First-principles data

Q: What does r2SCAN meta-GGA give for Zr2Sr3O7 (I4/mmm)?
A: The volume per atom is 15 Å^3/atom.